Simulation summary

Q: What does r2SCAN+rVV10 give for monoclinic Hf$_{0.5}$Zr$_{0.5}$O$_2$, space group P21/c, doped with zinc (6.25% of cation sites) and containing 3.12% compensating oxygen vacancies (stress-free, one quasi-random Hf15Zr15Zn2O62 cell)?
A: The mean Born effective charge of Zn is 2.42 e, the mean Born effective charge of Hf is 5.13 e, the mean Born effective charge of Zr is 5.19 e and the mean Born effective charge of O is -2.57 e.

Q: What does ωB97M-V/SMD//B3LYP-D4 give for OH⁻-induced splitting of Sn(OH)$_3$-OSn(OH)$_3$ (SnO$_2$ model cluster) at its Sn–O bond under aqueous conditions (1 further explicit water, etchant at 1 mol/L, hydrolysis) (remark: this method missed its lab check; the change with temperature is unreliable; the metal has fewer neighbors than in many solids, so may react far more easily than its film; the metal may hold too few waters; with so few waters the separated reactants lie too high, so the etchant seems too reactive; ωB97M-V's barriers on metals are below measured ones; forms with a further bridge, which can be much lower, were left out)?
A: The Gibbs energy barrier at 80 °C (largest rise from the reactants or any minimum reached first) is 47.9 kJ/mol and the log10 of the Eyring rate per bond in s⁻¹ (80 °C, 1 mol/L of etchant) is 5.8.

Task: estimate the r2SCAN+rVV10 result for the etch step (*O)2SiF2 + PF3(g) → (*O)SiF3 + *OPF2 (PF3 breaking the Si-O back bond; once the site has reacted with 1 HF) on α-cristobalite SiO$_2$(101) at a single-silanol coverage of 4.9 groups/nm² (1.63 nm² cell) (remark: so low a frequency is only rough).
Answer: lower bound on the transition state's imaginary frequency 136 cm-1

Task: estimate the r2SCAN result for an O atom (bonded to 1 In and 2 Ga; 2.86 Å from the defect) at interstitial H (charge -1; as H on metal; nearest metals Zn at 1.6 Å, Ga at 1.8 Å, Ga at 2.7 Å, Ga at 3.4 Å and Ga at 3.4 Å) in amorphous phase of In-Ga-Zn-O with 1:4:1 cation stoichiometry (remark: such values missed their lab check; a learned potential made the glass; usually not the lowest form at this charge).
Answer: quadrupole coupling C_Q of ¹⁷O 5.68 MHz and field-gradient asymmetry η 0.59

Task: estimate the LDA result for Zn and Zr co-doped wurtzite Al$_{0.75}$Sc$_{0.25}$N (8.33% and 8.33% of cation sites, respectively) (stress-free, one quasi-random Al28Sc12Zr4Zn4N48 cell) (remark: not checked against measurements).
Answer: lattice constant a 3.270 Å and lattice constant c 4.938 Å

Task: estimate the HSE06 result for a Si atom (bonded to 3 Si at 2.30 to 2.42 Å; 0.0 Å from the defect's centre; 1.0 Å into the Si from the interface) at a Si dangling bond (backed by three Si, a centre of the Pb family) (charge 0; spin moment 1 μB; 1.0 Å into the Si from the interface) in a stack of nitrided SiO2 on Si(001) (remark: one small model of the interface).
Answer: intrinsic-atomic-orbital (IAO) charge of Si (ground state) -0.12 e

Task: estimate the r2SCAN result for cleavage on the (110) plane of RhAl (space group Pm-3m) (cut between atomic planes 2.10 Å apart, with Rh and Al outermost on both sides).
Answer: rigid separation energy (at a rigid opening of 0.15 Å) 0.146 J/m², rigid separation energy (at a rigid opening of 0.3 Å) 0.494 J/m², rigid separation energy (at a rigid opening of 0.45 Å) 0.935 J/m², rigid separation energy (at a rigid opening of 0.5 Å) 1.090 J/m², rigid separation energy (at a rigid opening of 0.6 Å) 1.397 J/m² and rigid separation energy (at a rigid opening of 0.8 Å) 1.979 J/m²

Q: What does RPBE give for Si on Al's site in theta-CuAl2 (space group I4/mcm) (remark: not checked against measurements)?
A: The relaxation volume is -2.3 Å³, the slope of the formation energy with tensile biaxial strain in the (001) plane is 43 meV/% and the slope of the formation energy with tensile strain under uniaxial stress along [100] is 14 meV/%.